Simulation summary

CdSnS2 (Amm2) by r2SCAN meta-GGA -> calculated bandgap 0.00 eV
PtAu4 (I4/m, #87), +1.5% biaxial (100) strain at constant perpendicular cell length by GGA-PBEsol -> calculated bandgap 0.00 eV
LaAu2Sn2 (I4/mmm, #139) by HSEsol -> calculated bandgap 0.00 eV
Mg3ZnO4 (Pmmm, #47), P = 16 GPa by BLYP -> calculated bandgap 3.36 eV
Cd4S3Te (P-4m2, #115) by B1WC -> calculated bandgap 1.40 eV
CdHgZn6Se8 (P3m1, #156) by DD-r2SCANH -> calculated bandgap 1.53 eV
CuFe2IO6 (R3, #146) by HISS -> calculated bandgap 3.27 eV
PtTiNb2S8 (P3m1, #156), +2.4% equibiaxial strain in (0001) by rVV10 -> calculated bandgap 0.00 eV
In3AlS6 (Cm, #8) by r2SCAN meta-GGA -> calculated bandgap 1.15 eV
CrGe2 (Fmmm) by r2SCAN meta-GGA -> calculated bandgap 0.00 eV
FrICl2 (R-3m, #166) by HSE06 hybrid DFT -> calculated bandgap 3.55 eV
CaZnP (C2/m) by r2SCAN0 -> calculated bandgap 1.97 eV
AlB2P3 (P3m1, #156), -0.75% uniaxial deformation along [0001] by LDA (VWN) -> calculated bandgap 0.15 eV
FrAgCu2TeSe (C2/m, #12), superlattice with 2/2 periodicity by HSE06 hybrid DFT -> calculated bandgap 2.39 eV
In7P2As3Sb2 (R3m, #160), -2.25% uniaxial deformation along [1-100] by GGA-PBEsol -> calculated bandgap 0.00 eV
BaK2HfSe3S (P1, #1) by DD-RSH-CAM -> calculated bandgap 4.56 eV
Lu4Te3S3 (Pm, #6) by DD-RSH-CAM -> calculated bandgap 1.84 eV
LiICl2 (P63/mmc) by optB88-vdW -> calculated bandgap 0.40 eV
MgTiIrAl (F-43m, #216) by DSH -> calculated bandgap 1.36 eV
MgAgBr3 (R-3, #148), at the lattice parameters of MgAgCl3 by DD-RSH-CAM -> calculated bandgap 5.21 eV
PbMgSnS3 (P3m1) by vdW-DF2 -> calculated bandgap 0.56 eV
SrFePtP2 (I-4m2) by HSE06 hybrid DFT -> calculated bandgap 0.00 eV
Au2MgSiS4 (Pmn21) by HSE06 hybrid DFT -> calculated bandgap 2.78 eV
InAlN2 (I-42d, #122), -1.5% uniaxial deformation along [001] by BEEF-vdW -> calculated bandgap 1.33 eV; vs experimental value: Al0.5In0.5N (alloy, wurtzite, P63mc): optical gap = 2.56 eV (film, sputtered on sapphire, degenerate n-type 10^20-10^21 cm-3, Burstein-Moss shifted)
SrPb2Bi (P4/mmm, #123), -1.6% equibiaxial strain in (110) by HSE06 hybrid DFT -> calculated bandgap 0.00 eV
NbFeAs (F-43m) by GGA-PBEsol -> calculated bandgap 0.56 eV
BaCaGa (I4mm) by r2SCAN meta-GGA -> calculated bandgap 0.00 eV
CaZrP2O8 (C2/m, #12) by RS-DDH -> calculated bandgap 7.11 eV
CdZnS2 (Pmc21) by GW (G0W0@r2SCAN) -> calculated bandgap 2.76 eV
hafnium silicate (HfSiO4) (P6_3mc, #186), at the lattice parameters of TiSiO4 by SCAN -> calculated bandgap 5.41 eV; vs experimental value: unstrained HfSiO4 (amorphous): band gap = 6.0 eV
YAlN2 (P3m1, #156), +3% uniaxial deformation along [1-100] by MVS -> calculated bandgap 2.47 eV
ZrTaC (C2/m, #12) by r2SCAN meta-GGA -> calculated bandgap 0.00 eV